Simulation summary

## In5GaTe8 (I-4), +3% uniaxial strain along [001], other dimensions held
r²SCAN results
average nearest-neighbor distance: 2.820 Å
shortest bond length from In to its first coordination sphere: 2.837 Å
distance from indium to the furthest atom in its first coordination sphere: 3.311 Å

## Cd5Zn2Se3Te4 (R3m), +1.12% shear deformation between [1-100] and [11-20]
r²SCAN results
average nearest-neighbor distance: 2.659 Å
shortest bond length from Te to its first coordination sphere: 2.642 Å
distance from tellurium to the furthest atom in its first coordination sphere: 2.837 Å

## tetragonal MoB, -4.5% strain along [001], no Poisson relaxation
r²SCAN results
average nearest-neighbor distance: 2.067 Å
shortest bond length from Mo to its first coordination sphere: 2.284 Å
distance from molybdenum to the furthest atom in its first coordination sphere: 2.381 Å

## AuGaO2 (P6_3/mmc), with the lattice vectors of AgGaO2
GGA-PBEsol results
average nearest-neighbor distance: 2.017 Å
mean distance d_avg of the 2 nearest atoms from the Au site: 2.082 Å

## CoPtCu5 (R3m), with the lattice vectors of CoPtNi5
r²SCAN results
average nearest-neighbor distance: 2.479 Å
mean distance d_avg of the 12 nearest atoms from the Cu site: 2.529 Å

## Cu4ZnHgSn2Se6Te2 (Cm), +3% strain along [010], no Poisson relaxation
r²SCAN results
average nearest-neighbor distance: 2.503 Å
shortest bond length from Sn to its first coordination sphere: 2.587 Å
distance from tin to the furthest atom in its first coordination sphere: 2.811 Å

## chalcopyrite CuAlS2, +2% biaxial strain in (110), no Poisson relaxation
r²SCAN results
average nearest-neighbor distance: 2.295 Å
shortest bond length from Cu to its first coordination sphere: 2.338 Å
distance from copper to the furthest atom in its first coordination sphere: 2.349 Å

## LaAgPb2Al (I-4m2), with the lattice vectors of LaAgGa2Al
r²SCAN results
average nearest-neighbor distance: 2.734 Å
mean distance d_avg of the 5 nearest atoms from the Pb site: 2.599 Å

## La2Co2Pb (R-3m), with the lattice vectors of La2Co2Ge
r²SCAN results
average nearest-neighbor distance: 2.628 Å
mean distance d_avg of the 6 nearest atoms from the Pb site: 2.511 Å

## Pt4Au3 (R3), on the lattice of Pt4Cu3
r²SCAN results
average nearest-neighbor distance: 2.658 Å
mean distance d_avg of the 12 nearest atoms from the Au site: 2.702 Å

## RuCrSb2 (Pmc2_1), 90° spiral magnetic order
GGA-PBEsol results
average nearest-neighbor distance: 2.603 Å

## Pb3Ge7 (I-4m2), with the lattice vectors of Sn3Ge7
r²SCAN results
average nearest-neighbor distance: 2.545 Å
mean distance d_avg of the 4 nearest atoms from the Pb site: 2.806 Å

## LuMn4Cu3O12 (Im-3), with the lattice vectors of LuV4Cu3O12
r²SCAN results
average nearest-neighbor distance: 1.961 Å
mean distance d_avg of the 6 nearest atoms from the Mn site: 1.927 Å

## MgCrF5 (C2/c), up-up-down-down spin configuration
GGA-PBEsol results
average nearest-neighbor distance: 1.895 Å

## Cd3SnSe2Te2 (P4mm), with the lattice vectors of Pb3SnSe2Te2
r²SCAN results
average nearest-neighbor distance: 2.801 Å
mean distance d_avg of the 6 nearest atoms from the Cd site: 3.149 Å

## SrPbPI (Pmm2), on the lattice of SrPbPBr
rVV10 results
average nearest-neighbor distance: 2.872 Å
mean distance d_avg of the 2 nearest atoms from the I site: 3.164 Å

## TiB2 (P6/mmm), on the lattice of CrB2
r²SCAN results
average nearest-neighbor distance: 1.915 Å
mean distance d_avg of the 12 nearest atoms from the Ti site: 2.301 Å

## HfZr4CN4 (R3m), +1.5% strain along [1-100], no Poisson relaxation
r²SCAN results
average nearest-neighbor distance: 2.282 Å
shortest bond length from Zr to its first coordination sphere: 2.283 Å
distance from zirconium to the furthest atom in its first coordination sphere: 2.406 Å

## Al4B3P3As4 (R3m), +1.5% strain along [0001], no Poisson relaxation
r²SCAN results
average nearest-neighbor distance: 2.208 Å
shortest bond length from P to its first coordination sphere: 2.209 Å
distance from phosphorus to the furthest atom in its first coordination sphere: 2.397 Å

## Co5Ga6 (Immm), +2% strain along [100], no Poisson relaxation
r²SCAN results
average nearest-neighbor distance: 2.438 Å
shortest bond length from Ga to its first coordination sphere: 2.423 Å
distance from gallium to the furthest atom in its first coordination sphere: 2.964 Å

## SnS (P21/m), +2% biaxial strain in the (001) plane, other dimensions held
r2SCAN+rVV10 results
average nearest-neighbor distance: 2.628 Å
shortest bond length from Sn to its first coordination sphere: 2.628 Å
distance from tin to the furthest atom in its first coordination sphere: 3.339 Å

## Li2RaGeSe4 (I-42m), -2.4% strain along [100], no Poisson relaxation
HSE results
average nearest-neighbor distance: 2.536 Å
shortest bond length from Ra to its first coordination sphere: 3.323 Å
distance from radium to the furthest atom in its first coordination sphere: 3.494 Å

## TiHfIn (P4/nmm), with the lattice vectors of ScHfIn
r²SCAN results
average nearest-neighbor distance: 3.004 Å
mean distance d_avg of the 9 nearest atoms from the Ti site: 3.101 Å

## Tl2YBiS4 (P2/m), with the lattice vectors of K2YBiS4
r²SCAN results
average nearest-neighbor distance: 2.883 Å
mean distance d_avg of the 6 nearest atoms from the Tl site: 3.206 Å